In₂SiF₆ (space group Fm-3m, no. 225) was studied in r²SCAN+rVV10, where its ρ_calc equals 4.26 g/cc and its cohesive energy of the solid equals 4.47 eV per atom.
K₄CrSe₂Cl₃ (space group R-3m, no. 166) was studied in r²SCAN+rVV10, where its ρ_calc equals 2.97 g/cc, its energy relative to the most stable decomposition products equals 45 meV per atom and its cohesive energy of the solid equals 3.46 eV per atom.
Hf₂TaCo₂Si₃ (space group Cmcm, no. 63) was studied in DFT (PBE), where its ρ_calc equals 10.43 g/cc, its energy relative to the most stable decomposition products equals 9 meV per atom, its cohesive energy of the solid equals 6.37 eV per atom and its density of states at the Fermi level equals 0.52 per eV per atom.
BaFeI₄ (space group P2₁/m, no. 11) was studied in DFT (r2SCAN), where its ρ_calc equals 4.42 g/cc, its energy relative to the most stable decomposition products equals 85 meV per atom and its cohesive energy of the solid equals 3.11 eV per atom.
Within DFT (r2SCAN), LiCaN (space group R-3m, no. 166) is found to have a ρ_calc of 2.53 g/cc and a cohesive energy of the solid of 3.49 eV per atom.
Within DFT (r2SCAN), AuGaBi (space group Cmce) is found to have a ρ_calc of 11.27 g/cc, an energy relative to the most stable decomposition products of 92 meV per atom, a cohesive energy of the solid of 2.90 eV per atom and a density of states at the Fermi level of 0.41 per eV per atom.
Experiment gives Rb2MnF6 (Fm-3m) a density of 3.7 g/cm³ (cubic, K2PtCl6 type, flotation). dirubidium hexafluoromanganate (space group Fm-3m, no. 225) was studied in DFT (PBE), where its ρ_calc equals 3.40 g/cc, its energy relative to the most stable decomposition products equals -60 meV per atom and its cohesive energy of the solid equals 4.10 eV per atom.
Within r²SCAN+rVV10, Mg2HgZnPo4 (space group I-4) is found to have a ρ_calc of 6.75 g/cc, an energy relative to the most stable decomposition products of 26 meV per atom and a cohesive energy of the solid of 2.40 eV per atom.
Within r²SCAN+U, MnCrF6 (space group P-1) is found to have a ρ_calc of 3.86 g/cc and an energy relative to the most stable decomposition products of 24 meV per atom.
Within DFT (r2SCAN), KMnFeS₃ (space group C222₁, no. 20) is found to have a ρ_calc of 2.58 g/cc and a cohesive energy of the solid of 3.74 eV per atom.
Experiment gives LuSI (hexagonal) a density of 5.7 g/cm³ (X-ray density). Within DFT (PBE), LuSI (space group Pmmn, no. 59) is found to have a ρ_calc of 5.00 g/cc, an energy relative to the most stable decomposition products of -28 meV per atom and a cohesive energy of the solid of 4.61 eV per atom.
C₅H₅NBrCl (space group P2₁/m, no. 11) was studied in r²SCAN+rVV10, where its ρ_calc equals 2.06 g/cc, its energy relative to the most stable decomposition products equals 237 meV per atom and its cohesive energy of the solid equals 4.58 eV per atom.
Measurements on KBrO3 (R3m) find a density of 3270 kg/m³ (291 K). potassium bromate (space group R3m, no. 160) was studied in DFT (r2SCAN), where its ρ_calc equals 3.28 g/cc and its cohesive energy of the solid equals 2.81 eV per atom.
KHg₂InO₄ (space group P2/m, no. 10) was studied in DFT (r2SCAN), where its ρ_calc equals 7.17 g/cc, its energy relative to the most stable decomposition products equals 36 meV per atom and its cohesive energy of the solid equals 3.02 eV per atom.
In experiments on Li2MgSnSe4 (orthorhombic), the density is 3.867 g/cm³ (calculated from X-ray cell). Li₂MgSnSe₄ (space group I-4, no. 82) was studied in r²SCAN+rVV10, where its ρ_calc equals 3.86 g/cc, its energy relative to the most stable decomposition products equals -9 meV per atom and its cohesive energy of the solid equals 3.50 eV per atom.
ZrSeS (space group P3m1) was studied in r²SCAN+rVV10, where its ρ_calc equals 4.62 g/cc, its energy relative to the most stable decomposition products equals 0 meV per atom and its cohesive energy of the solid equals 5.60 eV per atom.